DFT results

Within r²SCAN, rhombohedral AuMn$_{2}$PtSb$_{2}$ (R3m) is found to have a nearest-neighbour Mn–Pt distance of 2.66 angstrom, a nearest-neighbour Pt–Sb distance of 2.69 angstrom and a nearest-neighbour Mn–Au distance of 2.75 angstrom.

tetragonal Ni$_{2}$O$_{5}$P (I4$_{1}$/amd) was studied in r²SCAN+U, where its nearest-neighbour P–O distance equals 1.53 angstrom and its nearest-neighbour Ni–O distance equals 1.99 angstrom.

ZrCu2Zn (F-43m) was studied in r²SCAN, where its Cu–Cu nearest-neighbor distance equals 2.67 angstrom and its nearest-neighbour Zr–Zn distance equals 2.67 angstrom.

orthorhombic Ge$_{3}$Ir$_{2}$La$_{3}$ (Cmcm) was studied in r²SCAN, where its nearest-neighbour Ir–Ge distance equals 2.50 angstrom and its nearest-neighbour La–Ge distance equals 3.12 angstrom.

cubic AlCrMn$_{2}$ (Fm-3m) was studied in r²SCAN, where its nearest-neighbour Mn–Al distance equals 2.66 angstrom and its nearest-neighbour Mn–Cr distance equals 2.66 angstrom.

Within r²SCAN+rVV10, Fr2Li2P2Se6 (C2/m) is found to have a nearest-neighbour P–Se distance of 2.19 angstrom, a nearest-neighbour Li–Se distance of 2.58 angstrom and a nearest-neighbour Fr–Se distance of 3.76 angstrom.

Within r²SCAN+U, orthorhombic KLuNiO$_{3}$ (Cmcm) is found to have a nearest-neighbour Ni–O distance of 1.91 angstrom, a nearest-neighbour Lu–O distance of 2.23 angstrom and a nearest-neighbour K–O distance of 2.82 angstrom.

Within r²SCAN, tetragonal AuBa$_{2}$Pd (P4/mmm) is found to have a nearest-neighbour Ba–Pd distance of 3.36 angstrom and a nearest-neighbour Ba–Au distance of 3.44 angstrom.

tetragonal CuFePd$_{6}$ (P4/mmm) was studied in r²SCAN, where its nearest-neighbour Fe–Pd distance equals 2.71 angstrom, its Pd–Pd nearest-neighbor distance equals 2.71 angstrom and its nearest-neighbour Pd–Cu distance equals 2.73 angstrom.

Within r²SCAN+rVV10, trigonal Li$_{2}$MgO$_{6}$Se$_{2}$ (P-3) is found to have a nearest-neighbour Se–O distance of 1.70 angstrom, a nearest-neighbour Li–O distance of 1.91 angstrom and a nearest-neighbour Mg–O distance of 2.09 angstrom.

Within r²SCAN+U, cubic MnO$_{12}$Sn$_{3}$Sr$_{4}$ (Im-3m) is found to have a nearest-neighbour Mn–O distance of 1.93 angstrom, a nearest-neighbour Sn–O distance of 2.00 angstrom and a nearest-neighbour Sr–O distance of 2.83 angstrom.

Within r²SCAN, monoclinic BBiO$_{4}$Sr (C2/m) is found to have a nearest-neighbour B–O distance of 1.37 angstrom, a nearest-neighbour Bi–O distance of 2.03 angstrom and a nearest-neighbour Sr–O distance of 2.65 angstrom.